Within PBEsol+U, CaBiSbTiO6 (R3) (remark: doubtful: the cell and its end members may not have kept one structure) is found to have an alloy formation enthalpy from the R3 parent compounds CaBi2TiO6 and CaSb2TiO6 of 9.558 meV atom⁻¹.